When hexagonal MnCoGe (space group P6_3/mmc) (uniaxial [11-20] strain of -0.75%) is calculated with DFT-HSE06, the magnetization M is 1.6 μ_B/atom. As measured, unstrained MnCoGe (Ni2In type, P63/mmc) has a saturation moment per atom of 0.92 μB (approximate).

We ran DFT-HSE06 on 3R-InAgO2 (shear strain of +3.38% between the [1-100] and [11-20] directions) and found that its mean nearest-neighbor separation is 2.104 Å, its min. Ag–1NN distance is 2.083 Å and its longest Ag–X distance (X = first-shell neighbor) is 2.083 Å.

We ran r2SCAN+D3(BJ) on monoclinic C6H14Cl4CoP2 (space group P2_1/c) and found that its mean atomic volume is 11 Å³ per atom.

We ran TPSSh on rhombohedral BiZnPTe (space group R-3m) ((0001) in-plane biaxial strain of +1%) and found that its theoretical E_g^dir is 0.889 eV.